Calculated properties

r2SCAN+rVV10 run on NbS4Se2W2 in R3m, rhombohedral finished: bulk modulus = 56 GPa
r2SCAN+rVV10 run on Hg3Se2S in Cmc21 finished: bulk modulus = 55 GPa
r2SCAN run on FeMnV2 in P4/mmm, tetragonal finished: bulk modulus = 111 GPa
r2SCAN run on BaO5Sr2Ti in Immm, orthorhombic finished: bulk modulus = 116 GPa